DFT-PBEsol gives GaAl4N5 in Imm2 a lowest optical phonon at the zone centre (negative if imaginary) of 154.1 cm⁻¹, a mean electronic relative permittivity of 4.861 and a long-wavelength refractive index (mean over directions) of 2.205.

r²SCAN+rVV10 predicts that ScInO2ClBr in Pmm2 (remark: doubtful: it includes the strain energy of another functional's geometry) has an energy of mixing from Sc2O2ClBr and In2O2ClBr in the Pmm2 structure of 34.74 meV/atom.

DFT-HSE06 predicts that InNbS4 in P2/c has a volume of 21 Å³/atom.

GFN1-xTB (tight binding) predicts that C4SiGe3 in R3m has a volume of 13 Å³/atom.

OFR2 gives CsRb2KH4 in Cmmm a theoretical band gap of 2.6 eV.

DFT-r2SCAN predicts that Al2AsSb in R3m has a density of 3.983 g/cm³, a mean distance to the nearest neighbour of 2.519 Å, a lattice constant a of 4.192 Å, a lattice constant c of 20.60 Å and a mean distance from the Al site to its 4 nearest neighbours of 2.572 Å.

DFT-HSE06 predicts that AgInTe2 in I-42d (+2.25% uniaxial strain along [110]) has a mean transverse strain of -0.729 %.

DFT-PBEsol predicts that MoIr2Si2 in P-3m1 has a bulk modulus of 235 GPa.

DFT-HSE06 gives HfZrRu2Sb2 in P-4m2 (uniaxial [110] strain of +1.2%) a volume of 21 Å³/atom.

PET-OMAD-S (machine-learned potential) predicts that LiRbTe in F-43m (remark: without LO-TO splitting) has a highest zone-center phonon frequency of 123 cm-1.

DFT-r2SCAN gives epsilon-Mn4N a density of states within about 0.4 eV of the Fermi level of 0.791 states/eV per atom, a spin polarisation near the Fermi level of -50.12 % and a largest spin moment on one atom of 3.970 μB. Experiment gives it an ordered moment of 4 μB (for Mn, corner site, approximate).

HISS gives Au3AlGa2O6 in C2/m a volume of 12 Å³/atom.

PET-MAD-S 1.6 (machine-learned potential) gives MgZr2Ta in Cmmm a bulk modulus of 78 GPa.

DFT-r2SCAN gives CoNi3Cu8 in P-3m1 a density of states within about 0.4 eV of the Fermi level of 0.560 states/eV per atom, a spin polarisation near the Fermi level of -36.90 %, a highest zone-centre vibration of the computed cell of 277.1 cm⁻¹, a largest spin moment on one atom of 2.010 μB and an energy of mixing from NiCu2 and CoCu2 in the P-3m1 structure of -0.329 meV/atom.

DFT-r2SCAN gives ZrNb3C4 in I4/mmm a resistivity from phonons at 300 K (in the basal plane) of 27.99 μΩ cm, a resistivity from phonons at 300 K (along c) of 36.12 μΩ cm, an electron-phonon coupling constant λ of 0.937 and an electrons' mean free path at 300 K of 3.250 nm.

DFT-PBEsol gives NbRuNiCu in P-1 a volume of 13 Å³/atom.

MACE-MPA-0 (machine-learned potential) gives NbNiSi in P-62m a lowest optical phonon at the zone centre (negative if imaginary) of 117.5 cm⁻¹.

Stillinger-Weber (force field) gives Cd2Hg3S3Se2 in Imm2 (+2.4% equibiaxial strain in (001)) a volume of 27 Å³/atom.

DFT-r2SCAN gives Sr2LuSbO6 in C2/m a volume of 14 Å³/atom.

HSE03 gives HfTiMnPt in P4mm a volume of 16 Å³/atom.

TASK gives KTlInNbTe4 in I222 (remark: doubtful) a hole mass (harmonic mean over directions) of 0.515 m_e.

DFT-PBEsol gives CsCl-type RbH (remark: without LO-TO splitting) a highest zone-center phonon frequency of 394 cm-1.

r²SCAN+D3(BJ) predicts that InGaAl2N4 in P-42m (2.5 GPa) has a theoretical smallest direct gap of 2.504 eV.

DFT-PBEsol predicts that TiMoCAs in P-6m2 has an elastic constant C33 of 351.7 GPa, an elastic constant C44 of 148.3 GPa, a Poisson's ratio (Hill average) of 0.267, a longitudinal speed of sound in a polycrystal of 7.119 km/s, a transverse speed of sound in a polycrystal of 4.016 km/s and an elastic Debye temperature of 567.7 K.